DFT (r2SCAN) gives Cu14AuGe [Amm2] a formation energy from the elements of 0.03 eV/atom. DFT (r2SCAN) predicts that Ba6Sr [R-3m] has a V/N of 64.6 Å³ per atom.